DFT results

| Compound | Space group | Case | Functional | Lattice constant a [Å] | Lattice constant c [Å] | Density [g/cm³] | Mean distance to the nearest neighbour [Å] | Shortest distance from Mo to its first shell of neighbours [Å] | Longest distance from Mo to its first shell of neighbours [Å] |
|---|---|---|---|---|---|---|---|---|---|
| WMoSe3Te | P3m1 | -2.4% biaxial strain in the (0001) plane | r2SCAN+D3(BJ) | 3.276 | 26.92 | 8.550 | 2.549 | 2.512 | 2.689 |